A neutral Sr-on-Rh antisite defect (SrRh) in Ga2NiRhSr (I-4m2) (25-atom cell, from the pure elements) was studied in r²SCAN (remark: doubtful), where its energy of formation equals 4.02 eV.
A neutral O interstitial in Sc2S (P4/nmm) (24-atom cell, S-rich) was studied in r²SCAN+D3(BJ), where its energy of formation equals -5.88 eV.
A neutral Cu vacancy (VCu) (site 4 of 5) in Cu10ZrSr (Pmmm) (24-atom cell, from the pure elements) was studied in PET-OMAD-S (machine-learned potential), where its energy of formation equals 0.82 eV.
Within LDA, a neutral W vacancy (site 3 of 3) in NbW3S6Se2 (P3m1) (48-atom cell, from the pure elements) (remark: doubtful: it includes the strain energy of another functional's geometry) is found to have an energy of formation of 5.55 eV.
A neutral Fe-on-Pt antisite defect (FePt) (next to 6 Fe and 6 Ni) in Ni5Pt3Fe4 (Amm2) (24-atom cell, from the pure elements) was studied in PBEsol (remark: doubtful: it relaxed to a cell whose proportions differ from the given one's by over 8%), where its energy of formation equals 0.70 eV.
A neutral Te vacancy (site 1 of 2) in Y8Sb3PTe4 (R-3m) (32-atom cell, from the pure elements) was studied in r²SCAN+D3(BJ)+SOC (remark: doubtful: it includes the strain energy of another functional's geometry), where its energy of formation equals 4.38 eV.
Within HSE06, a neutral La vacancy (VLa) (next to 8 Ge and 8 Pd) in Pd4La2Ge3As (P4mm) (30-atom cell, from the pure elements) (remark: doubtful: it includes the strain energy of another functional's geometry) is found to have an energy of formation of 5.11 eV.
A neutral Zn vacancy (VZn) in ZnPt2Rh (Cmmm) (32-atom cell, from the pure elements) was studied in r²SCAN+SOC (remark: doubtful: it includes the strain energy of another functional's geometry), where its energy of formation equals 1.76 eV.
Within WC, a neutral Si vacancy (VSi) in Zn2GeSiN4 (I-42m) (40-atom cell, from the pure elements) (remark: doubtful: it includes the strain energy of another functional's geometry) is found to have an energy of formation of 10.89 eV.
Within HSE06, a neutral Mo vacancy (VMo) (site 4 of 4) in Mo4TaCN4 (P3m1) (40-atom cell, from the pure elements) (remark: doubtful: it includes the strain energy of another functional's geometry) is found to have an energy of formation of 3.44 eV.
A neutral Y vacancy (VY) (next to 5 Se and 1 Zn) in ZnY4Se3 (I4/mmm) (32-atom cell, from the pure elements) was studied in vdW-DF (remark: doubtful: it includes the strain energy of another functional's geometry), where its energy of formation equals 1.64 eV.
A neutral Se vacancy (VSe) in CoSe (P-3m1) (36-atom cell, Co-rich) was studied in PET-OMat-S (machine-learned potential) (remark: doubtful: it includes the strain energy of another functional's geometry), where its energy of formation equals 5.00 eV.
A neutral Nb vacancy (VNb) (site 5 of 5) in WNb11 (Immm) (36-atom cell, Nb-rich) was studied in r²SCAN, where its energy of formation equals 3.19 eV.
A neutral H interstitial in ZnSn2 (Fm-3m) (24-atom cell, Sn-rich) was studied in HSE06 (remark: doubtful: it includes the strain energy of another functional's geometry), where its energy of formation equals 1.20 eV.
Within HSE06, a neutral Pt-on-Ag antisite defect (PtAg) (site 5 of 7) in Ag14PdPt (Amm2) (32-atom cell, from the pure elements) (remark: doubtful: it includes the strain energy of another functional's geometry) is found to have an energy of formation of -0.03 eV.
Within r²SCAN, a neutral Cl vacancy (VCl) in InCdRbCl6 (P312) (27-atom cell, from the pure elements) is found to have an energy of formation of 3.20 eV.
A neutral Pt vacancy (VPt) (next to 1 Pt and 7 Sn) in Sn4Pt3 (R-3m) (28-atom cell, Sn-rich) was studied in PET-MAD-S 1.6 (machine-learned potential), where its energy of formation equals 0.59 eV.
Within PBEsol, a neutral Te-on-Se antisite defect (TeSe) (site 2 of 2) in ordered CdSe0.75Te0.25 (P-4m2) (32-atom cell, from the pure elements) is found to have an energy of formation of 0.45 eV.
A neutral Cs vacancy (VCs) in Cu4CsSe3 (P4/mmm) (32-atom cell, from the pure elements) was studied in r²SCAN, where its energy of formation equals 2.50 eV.
A neutral Ca vacancy (VCa) in β-CaB2H8 (P42/m) (44-atom cell, from the pure elements) was studied in r²SCAN, where its energy of formation equals 9.06 eV.
Within r²SCAN, a neutral Ni interstitial (Ni_i) in NiHfGe (F-43m) (24-atom cell, from the pure elements) is found to have an energy of formation of 1.10 eV.
A neutral Ag interstitial (Ag_i) in AlAg7 (P-1) (24-atom cell, Ag-rich) was studied in HSE06 (remark: doubtful: it includes the strain energy of another functional's geometry), where its energy of formation equals 2.44 eV.
A neutral Bi vacancy (VBi) in BiTi3 (Pm-3n) (32-atom cell, Ti-rich) was studied in SG4 (remark: doubtful: it includes the strain energy of another functional's geometry), where its energy of formation equals 3.50 eV.
A neutral Mg vacancy in MgZn5O6 (P-4m2) (48-atom cell, from the pure elements) was studied in MACE-MPA-0 (machine-learned potential), where its energy of formation equals 6.53 eV.
Neutral interstitial H (H_i) in Ni4CaSb2 (P42/mnm) (28-atom cell, from the pure elements) was studied in SOGGA11 (remark: doubtful: it includes the strain energy of another functional's geometry), where its energy of formation equals 0.11 eV.
Within r²SCAN, a neutral Se vacancy (VSe) (site 2 of 4) in TaHf2Se4Te2 (P3m1) (36-atom cell, from the pure elements) (remark: doubtful: it includes the strain energy of another functional's geometry) is found to have an energy of formation of 4.14 eV.
A neutral Rh vacancy (VRh) in Rh3CaO4 (Pm-3n) (32-atom cell, from the pure elements) was studied in PBEsol, where its energy of formation equals 1.00 eV.
Within r²SCAN+D3(BJ)-ATM, a neutral O vacancy (VO) (site 1 of 2) in LaBa5O6 (C2/m) (36-atom cell, from the pure elements) (remark: doubtful: it includes the strain energy of another functional's geometry) is found to have an energy of formation of 6.77 eV.
Within r²SCAN, a neutral O interstitial in HfPtCuIn (F-43m) (32-atom cell, from the pure elements) is found to have an energy of formation of -1.57 eV.
Within PBEsol, a neutral Ge vacancy (VGe) in InGeBr3 (P-1) (30-atom cell, from the pure elements) is found to have an energy of formation of 0.17 eV.
A neutral Sr vacancy in SrPdP (P-6m2) (24-atom cell, from the pure elements) was studied in PBEsol (remark: doubtful), where its energy of formation equals 4.14 eV.
A neutral Rh vacancy (VRh) (12-fold site) in Ga2PtRh3 (P2/m) (24-atom cell, from the pure elements) was studied in OFR2 (remark: doubtful: it includes the strain energy of another functional's geometry), where its energy of formation equals 1.23 eV.